Calculated properties

wz-ZnO with Ga and compensating vacancies on 8.33% and 4.17% of the cation lattice sites, respectively, stress-free, one quasi-random Zn42Ga4O48 cell
functional: DFT (LDA)
remark: not checked against measurements
electromechanical coupling kt²: 8.1 %

wz-Al0.75Sc0.25N with Ti and compensating vacancies on 12.5% and 4.17% of the cation lattice sites, respectively, stress-free, one quasi-random Al28Sc12Ti6N48 cell
functional: DFT-PBEsol
remark: the same calculation in r2SCAN+rVV10 missed its lab check; functionals disagree widely
electromechanical coupling kt²: 42.6 %